Computed values

monoclinic Cu2GeS3(010) surface, 17.0 Å slab by r2SCAN+D3(BJ)-ATM -> VBM depth below vacuum 5.14 eV
Sn2GeSe6, sheet by r2SCAN meta-GGA -> VBM depth below vacuum 6.17 eV
InSb, (10-10)-cut slab, around 12 Å in thickness by DFT (PBEsol) -> VBM depth below vacuum 4.58 eV
Mg5ZnO6, (100)-cut slab, around 13 Å in thickness by HSE06@PBE -> VBM depth below vacuum 6.47 eV
orthorhombic GeSc2SeTe3(010) surface [Imm2, orthorhombic], 8.8 Å slab by DFT (PBEsol) -> VBM depth below vacuum 4.48 eV
trigonal ordered Ga0.5Al0.5As(11-20) surface [P3m1, trigonal], 8.0 Å slab by HSE06@PBE -> VBM depth below vacuum 5.72 eV
LiAlS2 [R3m], (11-20) surface, 9.5 Å film by DFT (PBE) -> VBM depth below vacuum 5.94 eV
monoclinic ordered Mo0.5W0.5Te2 [C2/m, monoclinic], ultrathin sheet, 2 ML by r2SCAN+rVV10 -> VBM depth below vacuum 4.95 eV
wurtzite InN(11-20) surface, 7.1 Å slab by PBE+D3(BJ) -> VBM depth below vacuum 5.29 eV
monoclinic In4P2AsSb(010) surface [Cm, monoclinic], 8.6 Å slab by DFT (PBEsol) -> VBM depth below vacuum 4.97 eV
GeSnO4 [Cmmm], (010) surface, 10.0 Å film by vdW-DF -> VBM depth below vacuum 7.20 eV
orthorhombic ordered Mg0.5Zn0.5O(100) surface [Ama2, orthorhombic], 14.8 Å slab by DFT (PBE) -> VBM depth below vacuum 5.59 eV
trigonal ordered InAs0.5Sb0.5(11-20) surface [P3m1, trigonal], 8.9 Å slab by SCAN -> VBM depth below vacuum 5.04 eV
hexagonal WSeTe [P63mc, hexagonal], ultrathin sheet, 1L by DFT (PBE) (remark: doubtful) -> VBM depth below vacuum 5.27 eV
trigonal ordered Cd0.5Zn0.5Se(11-20) surface [P3m1, trigonal], 4.2 Å slab by DFT (PBE) -> VBM depth below vacuum 5.98 eV
monoclinic SnGeSb4Te8 [Cm, monoclinic], ultrathin sheet, 1L by PBE+D3(BJ) (remark: doubtful) -> VBM depth below vacuum 4.95 eV
orthorhombic Pb2ZrTiO6(010) surface [Amm2, orthorhombic], 8.0 Å slab by HSEsol -> VBM depth below vacuum 6.21 eV
wurtzite BN(11-20) surface, 11.5 Å slab by WC -> VBM depth below vacuum 6.76 eV
monoclinic In3Al2As4Sb(010) surface [Cm, monoclinic], 8.5 Å slab by HSE06+D3(BJ) -> VBM depth below vacuum 5.45 eV
monoclinic TaReS4 [Pm, monoclinic], ultrathin sheet, 2 ML by r2SCAN+rVV10 (remark: doubtful) -> VBM depth below vacuum 5.52 eV
HfSe2, ultrathin sheet by revPBE -> VBM depth below vacuum 5.38 eV
monoclinic Ga2O3(100) surface, 12.1 Å slab by HSE06@PBE -> VBM depth below vacuum 8.40 eV
rhombohedral K4BePAs(11-20) surface [R3m, rhombohedral], 11.3 Å slab by DFT (PBE) -> VBM depth below vacuum 2.67 eV
zinc-blende GaN [F-43m], (110) surface, 9.5 Å film by DFT (PBEsol) -> VBM depth below vacuum 5.83 eV; vs expt.: GaN (P63mc): ionisation energy = 7.5 eV (p-type; sum of electron affinity and band gap)